Simulation summary

| Formula | Space group | Functional | Energy above hull (E_hull) [meV atom⁻¹] | Cohesion energy [eV per atom] | Mass density [g/cm³] |
|---|---|---|---|---|---|
| Na4MgBr6 | Cc, #9 | r2SCAN+rVV10 | 94 | 3.07 | 2.94 |
| C11H23Cl2NSi2Ti | P-1, #2 | r2SCAN+rVV10 | 78 | 4.35 | 1.44 |